{"compound": "Ir3NiRh2", "space_group": "C2/c", "method": "DFT-r2SCAN", "net magnetization [T]": 0.20, "spin polarization ratio at the Fermi level [%]": 8}